Relaxed structures from a DFT study of these cases:
- a 2-atom Ta cluster on θ-TaN(0001), with a full layer of NH in the places of the next N
- a single Ta adatom on θ-TaN(0001), with a full layer of NH in the places of the next N
- a 3-atom Ta cluster on θ-TaN(0001), with a full layer of NH in the places of the next N

They can include metastable forms and reference structures, such as a clean host or a free molecule. Learned potentials proposed many of the starting structures, and made any amorphous part.

A slab (H12N48Ta49), relaxed in PBEsol with the first 36 atoms held:
109
Lattice="10.1499 0 0 -5.0749 8.79 0 0 0 29.4" pbc="T T F"
Ta 0 0 2
Ta 5.075 0 2
Ta 2.537 1.465 2
Ta 7.612 1.465 2
Ta 0 2.93 2
Ta 5.075 2.93 2
Ta -2.538 4.395 2
Ta 2.537 4.395 2
Ta 0 5.86 2
Ta 5.075 5.86 2
Ta -2.538 7.325 2
Ta 2.537 7.325 2
N 3.383 0 3.44
N 8.458 0 3.44
N 0.846 1.465 3.44
N 5.921 1.465 3.44
N -1.692 2.93 3.44
N 3.383 2.93 3.44
N 0.846 4.395 3.44
N 5.921 4.395 3.44
N -1.692 5.86 3.44
N 3.383 5.86 3.44
N -4.229 7.325 3.44
N 0.846 7.325 3.44
Ta 0 0 4.88
Ta 5.075 0 4.88
Ta 2.537 1.465 4.88
Ta 7.612 1.465 4.88
Ta 0 2.93 4.88
Ta 5.075 2.93 4.88
Ta -2.538 4.395 4.88
Ta 2.537 4.395 4.88
Ta 0 5.86 4.88
Ta 5.075 5.86 4.88
Ta -2.538 7.325 4.88
Ta 2.537 7.325 4.88
N 3.384 0.001 6.31
N 8.459 -0.001 6.31
N 0.846 1.465 6.31
N 5.922 1.462 6.309
N 3.384 2.929 6.306
N 8.457 2.929 6.309
N 0.841 4.395 6.306
N 5.92 4.395 6.307
N -1.693 5.862 6.309
N 3.384 5.862 6.306
N -4.228 7.328 6.31
N 0.846 7.325 6.31
Ta 2.534 4.395 7.742
Ta 0 0.001 7.763
Ta 2.538 1.465 7.761
Ta 7.613 1.463 7.761
Ta -0.001 2.927 7.757
Ta 5.076 2.928 7.754
Ta 7.61 4.395 7.758
Ta -0.001 5.863 7.757
Ta 5.076 5.862 7.754
Ta -2.536 7.327 7.761
Ta 2.538 7.325 7.761
Ta 0 8.789 7.763
N 3.39 2.939 9.141
N 0.844 4.395 9.146
N 3.39 5.851 9.141
N 3.38 0.005 9.167
N 0.854 1.464 9.164
N 5.916 1.473 9.166
N -1.694 2.936 9.161
N 5.911 4.395 9.155
N -1.694 5.855 9.161
N 0.854 7.326 9.164
N 5.916 7.318 9.167
N 3.38 8.785 9.168
Ta 0 0 10.624
Ta 5.075 0 10.624
Ta 2.555 1.492 10.638
Ta 7.612 1.465 10.62
Ta 0 2.931 10.613
Ta 5.08 2.917 10.614
Ta 2.514 4.395 10.571
Ta 7.606 4.395 10.611
Ta 0 5.859 10.613
Ta 5.08 5.873 10.614
Ta -2.538 7.325 10.62
Ta 2.555 7.298 10.638
N 3.385 -0.001 11.849
N 8.46 0 11.849
N 0.839 1.468 11.846
N 8.455 2.932 11.844
N 0.817 4.395 11.83
N -1.695 5.858 11.844
N 0.839 7.322 11.846
N 5.933 1.451 11.851
N 3.349 2.936 11.93
N 5.897 4.395 11.934
N 3.349 5.853 11.93
N -4.217 7.339 11.852
H 0.926 4.395 12.847
H 6.411 4.395 12.836
H 3.374 0.024 12.869
H 0.872 1.498 12.865
H 5.915 1.473 12.872
H -1.664 2.925 12.864
H -1.664 5.864 12.864
H 0.872 7.292 12.865
H 5.915 7.316 12.873
H 3.374 8.765 12.869
Ta 4.025 4.394 12.992
H 2.862 4.396 14.403
H 5.236 4.39 14.41

A slab (H12N48Ta49, net moment 3.9 μB), relaxed in r2SCAN+rVV10 with the first 36 atoms held:
109
Lattice="10.1499 0 0 -5.0749 8.79 0 0 0 29.4" pbc="T T F"
Ta 0 0 2
Ta 5.075 0 2
Ta 2.537 1.465 2
Ta 7.612 1.465 2
Ta 0 2.93 2
Ta 5.075 2.93 2
Ta -2.538 4.395 2
Ta 2.537 4.395 2
Ta 0 5.86 2
Ta 5.075 5.86 2
Ta -2.538 7.325 2
Ta 2.537 7.325 2
N 3.383 0 3.44
N 8.458 0 3.44
N 0.846 1.465 3.44
N 5.921 1.465 3.44
N -1.692 2.93 3.44
N 3.383 2.93 3.44
N 0.846 4.395 3.44
N 5.921 4.395 3.44
N -1.692 5.86 3.44
N 3.383 5.86 3.44
N -4.229 7.325 3.44
N 0.846 7.325 3.44
Ta 0 0 4.88
Ta 5.075 0 4.88
Ta 2.537 1.465 4.88
Ta 7.612 1.465 4.88
Ta 0 2.93 4.88
Ta 5.075 2.93 4.88
Ta -2.538 4.395 4.88
Ta 2.537 4.395 4.88
Ta 0 5.86 4.88
Ta 5.075 5.86 4.88
Ta -2.538 7.325 4.88
Ta 2.537 7.325 4.88
N 3.384 0.001 6.318
N 0.846 1.464 6.316
N 5.922 1.462 6.316
N 3.384 2.928 6.312
N 8.457 2.928 6.315
N 0.841 4.395 6.312
N 5.92 4.395 6.313
N -1.693 5.862 6.315
N 3.384 5.862 6.312
N -4.228 7.328 6.316
N 0.846 7.326 6.316
N 3.384 8.789 6.318
Ta 10.148 0.001 7.775
Ta 2.538 1.466 7.773
Ta 7.613 1.465 7.773
Ta 0 2.927 7.768
Ta 5.077 2.928 7.765
Ta 2.534 4.395 7.753
Ta 7.61 4.395 7.768
Ta 0 5.863 7.768
Ta 5.077 5.861 7.765
Ta -2.537 7.325 7.773
Ta 2.538 7.324 7.773
Ta -0.002 8.789 7.775
N 3.385 0.005 9.186
N 0.851 1.467 9.184
N 5.915 1.473 9.186
N 3.39 2.938 9.157
N 8.455 2.933 9.177
N 0.842 4.395 9.164
N 5.913 4.395 9.17
N -1.695 5.857 9.177
N 3.39 5.853 9.157
N 0.851 7.322 9.184
N 5.914 7.317 9.185
N 3.386 8.784 9.186
Ta 7.619 1.481 10.648
Ta -0.001 2.937 10.638
Ta 5.084 2.919 10.639
Ta 2.517 4.395 10.596
Ta 7.611 4.395 10.631
Ta -0.001 5.853 10.638
Ta 5.084 5.871 10.639
Ta -2.531 7.309 10.647
Ta 10.131 0.002 10.651
Ta 2.562 1.513 10.665
Ta 2.562 7.277 10.666
Ta -0.02 8.788 10.652
N 3.365 0.003 11.871
N 5.936 1.438 11.876
N 0.846 1.454 11.869
N 8.455 2.932 11.873
N 0.82 4.395 11.858
N -1.695 5.857 11.873
N 0.846 7.335 11.87
N -4.214 7.351 11.876
N 3.366 8.787 11.872
N 3.356 2.939 11.963
N 5.884 4.395 11.98
N 3.356 5.852 11.963
H 6.471 4.394 12.817
H 3.356 0.031 12.883
H 5.934 1.44 12.889
H 0.886 1.466 12.881
H -1.67 2.903 12.884
H 0.906 4.396 12.867
H -1.67 5.887 12.884
H -4.217 7.35 12.889
H 0.887 7.323 12.881
H 3.359 8.759 12.883
Ta 4.009 4.395 13.04
H 2.821 4.397 14.42
H 5.191 4.386 14.466

A slab (H12N48Ta49), relaxed in RPBE with the first 36 atoms held:
109
Lattice="10.1499 0 0 -5.0749 8.79 0 0 0 29.4" pbc="T T F"
Ta 0 0 2
Ta 5.075 0 2
Ta 2.537 1.465 2
Ta 7.612 1.465 2
Ta 0 2.93 2
Ta 5.075 2.93 2
Ta -2.538 4.395 2
Ta 2.537 4.395 2
Ta 0 5.86 2
Ta 5.075 5.86 2
Ta -2.538 7.325 2
Ta 2.537 7.325 2
N 3.383 0 3.44
N 8.458 0 3.44
N 0.846 1.465 3.44
N 5.921 1.465 3.44
N -1.692 2.93 3.44
N 3.383 2.93 3.44
N 0.846 4.395 3.44
N 5.921 4.395 3.44
N -1.692 5.86 3.44
N 3.383 5.86 3.44
N -4.229 7.325 3.44
N 0.846 7.325 3.44
Ta 0 0 4.88
Ta 5.075 0 4.88
Ta 2.537 1.465 4.88
Ta 7.612 1.465 4.88
Ta 0 2.93 4.88
Ta 5.075 2.93 4.88
Ta -2.538 4.395 4.88
Ta 2.537 4.395 4.88
Ta 0 5.86 4.88
Ta 5.075 5.86 4.88
Ta -2.538 7.325 4.88
Ta 2.537 7.325 4.88
N 3.384 0.001 6.337
N 8.459 -0.001 6.337
N 0.846 1.464 6.337
N 5.922 1.463 6.337
N 3.384 2.929 6.333
N 8.457 2.929 6.336
N 0.842 4.395 6.334
N 5.92 4.395 6.335
N -1.693 5.862 6.336
N 3.384 5.861 6.333
N -4.228 7.327 6.337
N 0.846 7.326 6.337
Ta 0 0.001 7.819
Ta 5.075 -0.001 7.819
Ta 2.538 1.464 7.817
Ta 7.613 1.464 7.817
Ta -0.001 2.927 7.812
Ta 5.076 2.928 7.811
Ta 2.535 4.395 7.799
Ta 7.611 4.395 7.813
Ta -0.001 5.863 7.812
Ta 5.076 5.862 7.811
Ta -2.537 7.327 7.817
Ta 2.538 7.326 7.817
N 0.854 1.464 9.247
N -1.694 2.935 9.243
N 3.391 2.938 9.225
N 0.845 4.395 9.229
N 5.912 4.395 9.237
N -1.694 5.855 9.243
N 3.391 5.852 9.225
N 0.854 7.326 9.247
N 3.379 0.005 9.251
N 5.916 1.473 9.25
N 5.916 7.316 9.25
N 3.379 8.785 9.251
Ta 0.001 -0.001 10.736
Ta 5.075 0.001 10.736
Ta 7.612 1.465 10.732
Ta 0.001 2.931 10.724
Ta 5.08 2.92 10.73
Ta 2.519 4.395 10.685
Ta 7.606 4.395 10.718
Ta 0 5.859 10.724
Ta 5.08 5.87 10.73
Ta -2.538 7.325 10.732
Ta 2.556 1.491 10.751
Ta 2.556 7.299 10.751
N 3.385 -0.001 11.988
N 8.46 0.001 11.988
N 5.934 1.45 11.99
N 0.838 1.468 11.984
N 8.455 2.933 11.981
N 0.814 4.395 11.966
N -1.695 5.857 11.981
N -4.215 7.34 11.99
N 0.838 7.322 11.984
N 3.348 2.936 12.082
N 5.887 4.395 12.09
N 3.348 5.854 12.082
H 3.374 0.019 13.005
H 0.866 1.494 13.001
H 5.921 1.465 13.008
H -1.662 2.925 12.998
H 0.887 4.395 12.981
H 6.443 4.395 12.954
H -1.662 5.865 12.998
H -4.229 7.325 13.008
H 0.866 7.296 13.001
H 3.374 8.771 13.005
Ta 3.993 4.395 13.181
H 2.814 4.398 14.589
H 5.216 4.393 14.596

A slab (H12N48Ta51, net moment 1 μB), relaxed in PBEsol with the first 36 atoms held:
111
Lattice="10.1499 0 0 -5.0749 8.79 0 0 0 29.4" pbc="T T F"
Ta 0 0 2
Ta 5.075 0 2
Ta 2.537 1.465 2
Ta 7.612 1.465 2
Ta 0 2.93 2
Ta 5.075 2.93 2
Ta -2.538 4.395 2
Ta 2.537 4.395 2
Ta 0 5.86 2
Ta 5.075 5.86 2
Ta -2.538 7.325 2
Ta 2.537 7.325 2
N 3.383 0 3.44
N 8.458 0 3.44
N 0.846 1.465 3.44
N 5.921 1.465 3.44
N -1.692 2.93 3.44
N 3.383 2.93 3.44
N 0.846 4.395 3.44
N 5.921 4.395 3.44
N -1.692 5.86 3.44
N 3.383 5.86 3.44
N -4.229 7.325 3.44
N 0.846 7.325 3.44
Ta 0 0 4.88
Ta 5.075 0 4.88
Ta 2.537 1.465 4.88
Ta 7.612 1.465 4.88
Ta 0 2.93 4.88
Ta 5.075 2.93 4.88
Ta -2.538 4.395 4.88
Ta 2.537 4.395 4.88
Ta 0 5.86 4.88
Ta 5.075 5.86 4.88
Ta -2.538 7.325 4.88
Ta 2.537 7.325 4.88
N 3.382 0.002 6.319
N 8.459 0 6.319
N 0.846 1.462 6.319
N 5.92 1.466 6.32
N 3.385 2.928 6.319
N 8.457 2.929 6.317
N 0.845 4.395 6.316
N 5.92 4.394 6.319
N -1.694 5.86 6.317
N 3.385 5.861 6.317
N -4.23 7.326 6.32
N 0.847 7.327 6.317
Ta -0.001 2.929 7.747
Ta 2.539 4.395 7.747
Ta -0.001 5.861 7.749
Ta 5.072 0.001 7.757
Ta 10.147 0.002 7.76
Ta 2.535 1.468 7.759
Ta 7.611 1.462 7.755
Ta 5.074 2.934 7.76
Ta 7.61 4.394 7.756
Ta 5.078 5.86 7.755
Ta -2.537 7.328 7.757
Ta 2.539 7.326 7.756
N 3.374 0.015 9.18
N 0.841 1.471 9.167
N 5.92 1.472 9.184
N -1.685 2.925 9.166
N 3.38 2.937 9.167
N 0.846 4.394 9.157
N 5.926 4.396 9.175
N -1.689 5.855 9.175
N 3.384 5.851 9.166
N 0.848 7.32 9.175
N 5.914 7.329 9.184
N 3.38 8.785 9.175
Ta 5.07 0 10.62
Ta 2.538 1.463 10.643
Ta 7.581 1.454 10.62
Ta -0.008 2.943 10.594
Ta 5.096 2.921 10.642
Ta -2.518 4.387 10.626
Ta 2.53 4.408 10.594
Ta -0.014 5.884 10.604
Ta 5.1 5.882 10.62
Ta -2.535 7.329 10.62
Ta 2.534 7.304 10.626
Ta 5.072 8.767 10.642
N 5.906 1.45 11.868
N 8.432 2.962 11.947
N -1.691 5.865 11.857
N 3.369 5.899 11.947
N -4.209 7.33 11.868
N 0.841 7.327 11.857
N -1.687 8.781 11.857
N 0.846 1.394 11.97
N 3.445 2.894 11.97
N 0.839 4.406 11.964
N 5.934 4.405 12.001
N 3.368 8.784 12.001
H 0.41 5.15 12.575
H 6.655 4.383 12.75
H 3.026 8.149 12.75
H 3.383 0 12.878
H 5.927 1.447 12.889
H -1.714 5.898 12.877
H -4.216 7.31 12.889
H 0.824 7.362 12.877
Ta -0.916 1.6 12.995
Ta 1.685 2.94 13
Ta 4.147 4.523 12.995
H 2.728 3.979 14.25
H 0.267 2.554 14.251
H 8.359 1.194 14.554
H 4.935 5.077 14.555

A slab (H12N48Ta51), relaxed in PBEsol with the first 36 atoms held:
111
Lattice="10.1499 0 0 -5.0749 8.79 0 0 0 29.4" pbc="T T F"
Ta 0 0 2
Ta 5.075 0 2
Ta 2.537 1.465 2
Ta 7.612 1.465 2
Ta 0 2.93 2
Ta 5.075 2.93 2
Ta -2.538 4.395 2
Ta 2.537 4.395 2
Ta 0 5.86 2
Ta 5.075 5.86 2
Ta -2.538 7.325 2
Ta 2.537 7.325 2
N 3.383 0 3.44
N 8.458 0 3.44
N 0.846 1.465 3.44
N 5.921 1.465 3.44
N -1.692 2.93 3.44
N 3.383 2.93 3.44
N 0.846 4.395 3.44
N 5.921 4.395 3.44
N -1.692 5.86 3.44
N 3.383 5.86 3.44
N -4.229 7.325 3.44
N 0.846 7.325 3.44
Ta 0 0 4.88
Ta 5.075 0 4.88
Ta 2.537 1.465 4.88
Ta 7.612 1.465 4.88
Ta 0 2.93 4.88
Ta 5.075 2.93 4.88
Ta -2.538 4.395 4.88
Ta 2.537 4.395 4.88
Ta 0 5.86 4.88
Ta 5.075 5.86 4.88
Ta -2.538 7.325 4.88
Ta 2.537 7.325 4.88
N 3.383 0 6.314
N 8.458 0.001 6.31
N 0.847 1.467 6.313
N 5.922 1.463 6.313
N -1.692 2.93 6.314
N 3.383 2.929 6.31
N 0.844 4.394 6.312
N 5.922 4.394 6.31
N -1.693 5.86 6.312
N 3.382 5.86 6.309
N -4.228 7.326 6.31
N 0.844 7.326 6.312
Ta 5.075 5.86 7.74
Ta 0.001 0.001 7.752
Ta 5.074 0.001 7.761
Ta 2.539 1.467 7.763
Ta 7.614 1.463 7.763
Ta -0.001 2.929 7.761
Ta 5.076 2.929 7.752
Ta -2.537 4.395 7.759
Ta 2.537 4.394 7.75
Ta -0.003 5.86 7.758
Ta -2.537 7.325 7.759
Ta 2.537 7.326 7.75
N 5.918 4.398 9.145
N 3.387 5.86 9.139
N 5.918 7.322 9.145
N 0.846 1.463 9.177
N 5.921 1.467 9.177
N 3.386 2.939 9.16
N 8.453 2.936 9.182
N 0.851 4.401 9.174
N -1.694 5.86 9.172
N 0.851 7.32 9.174
N -1.697 8.784 9.182
N 3.386 8.781 9.16
Ta 0.009 0.01 10.617
Ta 2.55 1.473 10.643
Ta 7.625 1.458 10.643
Ta -0.003 2.934 10.63
Ta 5.084 2.92 10.617
Ta -2.527 4.383 10.635
Ta 2.529 4.406 10.618
Ta 0.009 5.86 10.62
Ta 5.069 5.86 10.571
Ta -2.527 7.337 10.635
Ta 2.529 7.314 10.618
Ta -0.003 8.787 10.63
N 3.393 0.012 11.866
N 8.434 0.007 11.922
N 5.931 1.447 11.858
N 0.856 1.483 11.858
N -1.682 2.918 11.866
N 3.36 2.923 11.922
N 0.821 4.394 11.861
N 5.91 4.37 11.933
N 0.82 7.327 11.861
N -4.24 7.35 11.934
N -1.752 5.86 11.994
N 3.323 5.86 12.034
H -0.981 5.86 12.694
H 3.392 0.038 12.886
H 5.958 1.417 12.879
H 0.883 1.514 12.879
H 8.467 2.892 12.886
H 0.881 4.365 12.881
H 0.881 7.355 12.881
Ta 4.157 4.3 13.022
Ta 4.157 7.42 13.022
Ta 6.632 5.86 13.119
H 5.569 4.785 14.322
H 5.569 6.934 14.322
H 3.42 3.931 14.638
H -2.417 5.86 14.561
H 3.419 7.787 14.638

A slab (H12N48Ta51, net moment 3.9 μB), relaxed in r2SCAN+rVV10 with the first 36 atoms held:
111
Lattice="10.1499 0 0 -5.0749 8.79 0 0 0 29.4" pbc="T T F"
Ta 0 0 2
Ta 5.075 0 2
Ta 2.537 1.465 2
Ta 7.612 1.465 2
Ta 0 2.93 2
Ta 5.075 2.93 2
Ta -2.538 4.395 2
Ta 2.537 4.395 2
Ta 0 5.86 2
Ta 5.075 5.86 2
Ta -2.538 7.325 2
Ta 2.537 7.325 2
N 3.383 0 3.44
N 8.458 0 3.44
N 0.846 1.465 3.44
N 5.921 1.465 3.44
N -1.692 2.93 3.44
N 3.383 2.93 3.44
N 0.846 4.395 3.44
N 5.921 4.395 3.44
N -1.692 5.86 3.44
N 3.383 5.86 3.44
N -4.229 7.325 3.44
N 0.846 7.325 3.44
Ta 0 0 4.88
Ta 5.075 0 4.88
Ta 2.537 1.465 4.88
Ta 7.612 1.465 4.88
Ta 0 2.93 4.88
Ta 5.075 2.93 4.88
Ta -2.538 4.395 4.88
Ta 2.537 4.395 4.88
Ta 0 5.86 4.88
Ta 5.075 5.86 4.88
Ta -2.538 7.325 4.88
Ta 2.537 7.325 4.88
N 3.384 0 6.321
N 8.458 0.001 6.316
N 0.846 1.467 6.319
N 5.921 1.463 6.319
N -1.691 2.93 6.321
N 3.383 2.929 6.316
N 0.844 4.394 6.318
N 5.922 4.394 6.316
N -1.693 5.86 6.318
N 3.382 5.86 6.315
N -4.228 7.326 6.316
N 0.844 7.326 6.318
Ta 0.001 0.001 7.764
Ta 5.074 0.001 7.773
Ta 2.539 1.467 7.775
Ta 7.614 1.463 7.775
Ta -0.001 2.929 7.773
Ta 5.076 2.929 7.764
Ta -2.537 4.395 7.77
Ta 2.537 4.394 7.761
Ta -0.004 5.86 7.769
Ta 5.075 5.86 7.752
Ta -2.537 7.324 7.77
Ta 2.537 7.326 7.761
N 0.848 1.462 9.196
N 5.922 1.468 9.196
N 3.387 2.941 9.179
N 8.452 2.935 9.2
N 0.851 4.401 9.192
N 5.919 4.399 9.164
N -1.696 5.86 9.19
N 3.386 5.86 9.157
N 0.85 7.319 9.192
N 5.919 7.321 9.164
N -1.698 8.785 9.2
N 3.387 8.779 9.179
Ta 0.012 0.009 10.64
Ta 5.087 2.921 10.64
Ta 2.526 4.405 10.639
Ta 0.008 5.86 10.642
Ta 5.068 5.86 10.594
Ta 2.526 7.315 10.639
Ta 2.551 1.473 10.668
Ta 7.626 1.457 10.668
Ta -0.003 2.932 10.656
Ta -2.527 4.382 10.657
Ta -2.527 7.338 10.657
Ta -0.003 8.788 10.656
N 3.392 0.013 11.894
N 5.932 1.448 11.887
N 0.858 1.482 11.887
N -1.683 2.918 11.894
N 0.82 4.396 11.887
N 0.82 7.324 11.887
N 8.44 0.002 11.956
N 3.365 2.928 11.956
N 5.904 4.379 11.978
N -1.765 5.86 12.035
N 5.904 7.341 11.978
N 3.326 5.86 12.091
H -1.001 5.861 12.724
H 3.394 0.04 12.906
H 5.961 1.415 12.899
H 0.886 1.514 12.899
H 8.469 2.89 12.906
H 0.869 4.374 12.899
H 0.87 7.347 12.899
Ta 4.146 4.286 13.063
Ta 4.145 7.433 13.063
Ta 6.633 5.86 13.17
H 5.576 4.766 14.356
H 5.575 6.956 14.355
H -2.41 5.862 14.597
H 3.393 3.918 14.664
H 3.388 7.799 14.663

A slab (H12N48Ta51), relaxed in RPBE with the first 36 atoms held:
111
Lattice="10.1499 0 0 -5.0749 8.79 0 0 0 29.4" pbc="T T F"
Ta 0 0 2
Ta 5.075 0 2
Ta 2.537 1.465 2
Ta 7.612 1.465 2
Ta 0 2.93 2
Ta 5.075 2.93 2
Ta -2.538 4.395 2
Ta 2.537 4.395 2
Ta 0 5.86 2
Ta 5.075 5.86 2
Ta -2.538 7.325 2
Ta 2.537 7.325 2
N 3.383 0 3.44
N 8.458 0 3.44
N 0.846 1.465 3.44
N 5.921 1.465 3.44
N -1.692 2.93 3.44
N 3.383 2.93 3.44
N 0.846 4.395 3.44
N 5.921 4.395 3.44
N -1.692 5.86 3.44
N 3.383 5.86 3.44
N -4.229 7.325 3.44
N 0.846 7.325 3.44
Ta 0 0 4.88
Ta 5.075 0 4.88
Ta 2.537 1.465 4.88
Ta 7.612 1.465 4.88
Ta 0 2.93 4.88
Ta 5.075 2.93 4.88
Ta -2.538 4.395 4.88
Ta 2.537 4.395 4.88
Ta 0 5.86 4.88
Ta 5.075 5.86 4.88
Ta -2.538 7.325 4.88
Ta 2.537 7.325 4.88
N 3.383 0 6.342
N 8.458 0.001 6.338
N 0.846 1.467 6.34
N 5.921 1.464 6.34
N -1.692 2.93 6.342
N 3.383 2.929 6.338
N 0.844 4.394 6.339
N 5.922 4.395 6.338
N -1.692 5.86 6.339
N 3.383 5.86 6.336
N -4.228 7.326 6.338
N 0.844 7.326 6.339
Ta 0.001 0.001 7.808
Ta 5.074 0.001 7.816
Ta 2.538 1.466 7.818
Ta 7.613 1.464 7.818
Ta -0.001 2.929 7.816
Ta 5.075 2.929 7.808
Ta -2.537 4.396 7.814
Ta 2.537 4.395 7.806
Ta -0.003 5.86 7.812
Ta 5.075 5.86 7.796
Ta -2.537 7.324 7.814
Ta 2.537 7.326 7.806
N 3.387 2.941 9.243
N 5.918 4.4 9.23
N 3.388 5.86 9.222
N 5.918 7.32 9.23
N 3.387 8.779 9.243
N 0.846 1.46 9.259
N 5.92 1.469 9.259
N 8.452 2.937 9.265
N 0.853 4.401 9.255
N -1.695 5.86 9.255
N 0.852 7.319 9.255
N -1.698 8.783 9.265
Ta 0.009 0.005 10.73
Ta -0.003 2.932 10.739
Ta 5.084 2.925 10.73
Ta -2.528 4.385 10.748
Ta 2.53 4.405 10.729
Ta 0.01 5.86 10.724
Ta 5.069 5.86 10.689
Ta -2.528 7.335 10.748
Ta 2.53 7.315 10.728
Ta -0.003 8.788 10.739
Ta 2.549 1.471 10.751
Ta 7.624 1.459 10.751
N 3.393 0.014 12
N 5.931 1.447 11.993
N 0.856 1.483 11.993
N -1.682 2.916 12
N 0.818 4.394 11.993
N 0.818 7.326 11.993
N 8.433 0.011 12.064
N 3.358 2.919 12.065
N 5.908 4.372 12.097
N -1.76 5.86 12.149
N -4.242 7.347 12.097
N 3.317 5.86 12.208
H -0.991 5.86 12.837
H 3.397 0.046 13.017
H 5.963 1.412 13.01
H 0.888 1.518 13.01
H 8.472 2.884 13.017
H 0.861 4.368 13.01
H 0.861 7.352 13.01
Ta 4.144 4.281 13.199
Ta 4.143 7.439 13.199
Ta 6.633 5.86 13.315
H 5.578 4.75 14.513
H 5.577 6.969 14.513
H -2.39 5.861 14.747
H 3.402 3.854 14.808
H 3.4 7.864 14.808
